{"compound": "[Nb(O2)3(H2O)2]- in aqueous media", "system": "roughly dodecahedral, singlet, ligand bound by 6 O; ligand, in any protonation state: peroxide", "method": "ωB97M-V/SMD//B3LYP-D4 with no outer waters", "lowest Wiberg bond order from Nb to the ligand's O": 0.65, "highest Wiberg bond order from Nb to the ligand's O": 0.71, "lowest Wiberg bond order from Nb to water": 0.23, "highest Wiberg bond order from Nb to water": 0.29}